formula, system, method, remark, result
Ge(110) with H termination away from the reaction site, "reaction SnH3* → SnH* + H2(g) (elimination from an adsorbed fragment; the group's H leaves with one of its own H atoms) at two bonded surface atoms (Ge-SnH3 and Ge-H), 1.36 nm² supercell", r²SCAN+rVV10, the surface rearranged as it relaxed, "H-H distance at the transition state (a bond that the reaction forms) 1.31 Å; Sn-H distance at the transition state (a bond that the reaction breaks, shorter of two) 1.85 Å; Sn-H distance at the transition state (a bond that the reaction breaks, longer of two) 1.98 Å; lower bound on the transition state's imaginary frequency 968 cm-1"
"AlN (10-10) surface, otherwise clean", "reaction H* + H* → H2(g) (recombinative desorption) at two bonded surface atoms (Al-H and N-H), 1.23 nm² supercell", r²SCAN+rVV10, -, H-H distance at the transition state (a bond that the reaction forms) 0.93 Å; Al-H distance at the transition state (a bond that the reaction breaks) 1.83 Å; N-H distance at the transition state (a bond that the reaction breaks) 1.58 Å; lower bound on the transition state's imaginary frequency 921 cm-1
otherwise clean Si0.5Ge0.5(001)-(2×1) coherently strained to Si (−2.0% strain), "reaction H* + H* → H2(g) (recombinative desorption) at neighbouring atoms of two dimers in one row (Si-H and Ge-H), 2.36 nm² supercell", r²SCAN+rVV10, one random arrangement of the alloy, H-H distance at the transition state (a bond that the reaction forms) 0.85 Å; Si-H distance at the transition state (a bond that the reaction breaks) 2.03 Å; Ge-H distance at the transition state (a bond that the reaction breaks) 2.11 Å; lower bound on the transition state's imaginary frequency 291 cm-1
"Si(100)-(2×1), with one H on each dimer atom", "reaction Si-H* + Ge2H6 → Si-GeH2(GeH3)* + H2, 1.18 nm² cell", r²SCAN+rVV10, -, H-H distance at the transition state (a bond that the reaction forms) 0.89 Å; Ge-Si distance at the transition state (a bond that the reaction forms) 3.15 Å; Si-H distance at the transition state (a bond that the reaction breaks) 1.89 Å; Ge-H distance at the transition state (a bond that the reaction breaks) 1.88 Å; lower bound on the transition state's imaginary frequency 564 cm-1